Calculations on rhombohedral Sc$_{2}$CI$_{2}$ in R-3m (initial space group C2/m) with r2SCAN+D3(BJ) yield a hole mass (harmonic mean over directions) of 0.348 m_e and an energy relative to the P-3m1 structure of 0.57 meV/atom.

With r2SCAN+D3(BJ), we obtain for S in C2/c (at 4 GPa) a hole mass (harmonic mean over directions) of 1.322 m_e.

With r2SCAN, we obtain for trigonal PtCs$_{2}$C$_{6}$N$_{6}$ in P-31m (remark: doubtful) a hole mass (harmonic mean over directions) of 5.567 m_e.

Calculations on tetragonal ZnLi$_{2}$GeSe$_{4}$ in I-42m with r2SCAN (remark: doubtful) yield a hole mass (harmonic mean over directions) of 0.516 m_e.

Calculations on tetragonal Hf$_{3}$Ba$_{4}$O$_{10}$ in I4/mmm (uniaxial [001] strain of -3%, laterally clamped) with r2SCAN (remark: doubtful) yield a hole mass (harmonic mean over directions) of 1.499 m_e.

Calculations on Hf3TiS8 in R-3m with BEEF-vdW (remark: doubtful) yield a hole mass (harmonic mean over directions) of 0.361 m_e.

Calculations on monoclinic NbGdO$_{4}$ in C2/c ([010] axis strained uniaxially by -2%) with r2SCAN yield a hole mass (harmonic mean over directions) of 1.677 m_e, a largest spin moment on one atom of 6.934 μB, an energy relative to the unstrained cell of 3.023 meV/atom and a uniaxial stress, positive in tension of -3.867 GPa.

With rev-vdW-DF2, we obtain for trigonal ZrP$_{2}$O$_{6}$H$_{2}$ in P-3m1 (biaxial ε$_{∥}$ = -0.8%, (0001) plane) (remark: doubtful) a hole mass (harmonic mean over directions) of 1.875 m_e.

With r2SCAN+D4, we obtain for monoclinic C$_{6}$H$_{4}$ClNO in P2$_{1}$ a hole mass (harmonic mean over directions) of 3.275 m_e.

Calculations on triclinic Zn$_{3}$STe$_{2}$ in P1 with PBEsol (remark: doubtful) yield a hole mass (harmonic mean over directions) of 0.427 m_e.

Calculations on trigonal CsGeO$_{6}$Cl in P312 ([11-20] axis strained uniaxially by +1.6%) with mBEEF (remark: doubtful) yield a hole mass (harmonic mean over directions) of 6.403 m_e.

Calculations on trigonal Al$_{2}$TeO$_{6}$ in P-31m with PBEsol yield a hole mass (harmonic mean over directions) of 0.827 m_e, a shear modulus (Hill average) of 162.7 GPa, a Young's modulus (Hill average) of 396.5 GPa, an elastic constant C11 of 428.1 GPa and an elastic constant C12 of 123.3 GPa.

Calculations on Ag3AlGa2S6 in P31c with SG4 yield a hole mass (harmonic mean over directions) of 0.576 m_e.

With optB88-vdW, we obtain for monoclinic C$_{5}$H$_{8}$O$_{3}$ in C2/c (remark: doubtful) a hole mass (harmonic mean over directions) of 3.114 m_e.

With HSE06+D3(BJ), we obtain for SrClI in C2/m (on the lattice of CaClI) (remark: doubtful) a hole mass (harmonic mean over directions) of 1.016 m_e.

With N12, we obtain for Ba2Bi2O5 in P21/c (at 1.5 GPa) a hole mass (harmonic mean over directions) of 1.534 m_e.

Calculations on orthorhombic NbY$_{3}$O$_{7}$ in Cmcm with r2SCAN+D3(BJ) yield a hole mass (harmonic mean over directions) of 2.060 m_e.

Calculations on Sr4N2HBr in R-3m with r2SCAN (remark: doubtful) yield a hole mass (harmonic mean over directions) of 3.175 m_e.

Calculations on C4H12Br2CuN20 in P4nc with r2SCAN+D3(BJ) yield a hole mass (harmonic mean over directions) of 1.142 m_e, a shear modulus (Hill average) of 5.01 GPa, a Young's modulus (Hill average) of 13.73 GPa, an elastic constant C11 of 28.24 GPa, an elastic constant C12 of 22.10 GPa and an elastic constant C13 of 9.56 GPa.

Calculations on tetragonal K$_{2}$TeBr$_{6}$ in I4/m with PBEsol (remark: doubtful) yield a hole mass (harmonic mean over directions) of 1.322 m_e.

With AM05, we obtain for trigonal BaSbAsO$_{6}$ in P-31m (remark: doubtful) a hole mass (harmonic mean over directions) of 4.200 m_e.

With PBEsol, we obtain for CuScOTe in P4/nmm a hole mass (harmonic mean over directions) of 0.402 m_e.

Calculations on monoclinic LaCa$_{2}$PO$_{6}$ in P2$_{1}$/c with PBEsol yield a hole mass (harmonic mean over directions) of 2.117 m_e.

Calculations on Zn2SiO4-V in Imma with PBEsol yield a hole mass (harmonic mean over directions) of 1.191 m_e.

With PBEsol, we obtain for orthorhombic CTe$_{2}$ in Pnma a hole mass (harmonic mean over directions) of 0.582 m_e.

With TASK, we obtain for Li6UO6 in R-3m (+1% biaxial strain in the (0001) plane) (remark: doubtful) a hole mass (harmonic mean over directions) of 2.482 m_e.

With r2SCAN, we obtain for tetragonal In$_{2}$Pb$_{3}$O$_{5}$Se in P4/mmm a hole mass (harmonic mean over directions) of 0.489 m_e.

With WC, we obtain for rhombohedral LuLa$_{3}$Ba$_{3}$O$_{9}$ in R3 a hole mass (harmonic mean over directions) of 1.475 m_e.

Calculations on cubic NiLuLiGe in F-43m with PBEsol yield a hole mass (harmonic mean over directions) of 0.297 m_e, a shear modulus (Hill average) of 60.89 GPa, a Young's modulus (Hill average) of 153.2 GPa, an elastic constant C11 of 172.2 GPa and an elastic constant C12 of 72.16 GPa.

Calculations on orthorhombic Tl$_{2}$GeClBr$_{3}$ in Immm with WC yield a hole mass (harmonic mean over directions) of 0.129 m_e.

Calculations on trigonal AgRbSiCl$_{6}$ in P312 with PBEsol+D3(BJ) (remark: doubtful) yield a hole mass (harmonic mean over directions) of 3.770 m_e.

With r2SCAN, we obtain for In6AlAs7 in R3m a hole mass (harmonic mean over directions) of 0.064 m_e.